A (11-20)-oriented surface of vanadium monosulfide (space group P-6m2) (film thickness 10.9 Å) was studied in PBEsol, where its electron work function equals 3.97 eV.
A (100)-oriented surface of LaNiRuGe2 (space group I-4m2) (film thickness 12.2 Å) was studied in r²SCAN+rVV10, where its electron work function equals 3.83 eV.